Computed values

1. Ti3Se (space group Pm-3n): optB88-vdW bulk modulus B0 112 GPa